First-principles data

In2S2Se3 [Cm]; HSE; mean distance from the In site to its 4 nearest neighbours: 2.555 Å
As3In7P2Sb2 [Cm]; r²SCAN; mean distance from the In site to its 4 nearest neighbours: 2.678 Å
In4BAs3Sb2 [Cm]; r²SCAN; mean distance from the In site to its 4 nearest neighbours: 2.694 Å
indium(III) sulfide (In2S3) [Cm]; HSE; mean distance from the In site to its 4 nearest neighbours: 2.481 Å